Calculated properties

At the DFT (r2SCAN) level, an O atom (bonded to 1 In and 2 Zn; to 2 In and 2 Zn without the defect; 2.78 Å from the defect) at interstitial H (charge -1; as a hydroxyl; nearest metals Zn at 2.5 Å, Zn at 2.5 Å, In at 2.6 Å, In at 2.9 Å and In at 3.1 Å) in a-In-Zn-O (cation ratio In:Zn = 1:1) (remark: such values missed their lab check; a learned potential made the glass; it may ionize in a larger cell; metals trap two of the electrons, and in HSE06 such forms are almost never as stable as charge +1; includes a lasting rearrangement of the glass) shows a ¹⁷O NMR quadrupolar coupling parameter C_Q of 3.72 MHz and an electric-field-gradient (EFG) asymmetry η of 0.71.